Calculated properties

PBEsol gives Ga2 Pd2 Sc1 (P-3m1) an incompressibility of 119 GPa.
HSE12s gives W2IrRu (I4/mmm) an incompressibility of 367 GPa.
PBEsol gives Pd2Te2SeS (Pm) an incompressibility of 76 GPa.
PET-OMAD-S (machine-learned potential) predicts that InAlS2 (C2/m) has an incompressibility of 26 GPa.
SevenNet-0 (machine-learned potential) predicts that As2 Nb1 Si2 Ti1 (P4mm) has an incompressibility of 135 GPa.
PBEsol predicts that C6 Hf1 Nb3 Ta2 (P3m1) has an incompressibility of 316 GPa.
MACE-MPA-0 (machine-learned potential) predicts that Mn1 Se4 Zn3 (P-42m) has an incompressibility of 55 GPa.
PBEsol predicts that Cu1 Ru1 (I4_1/amd) has an incompressibility of 252 GPa.
PBEsol predicts that La1 Ru2 Sc1 Sn2 (P4mm) has an incompressibility of 76 GPa.
MACE-MPA-0 (machine-learned potential) gives Ni1 Pd2 Sc6 Zn3 (Cmmm) an incompressibility of 77 GPa.
r2SCAN predicts that Mo3 Rh1 (Pm-3n) has an incompressibility of 280 GPa.
PET-OMat-S (machine-learned potential) gives C6 Nb5 V1 (P-3m1) an incompressibility of 286 GPa.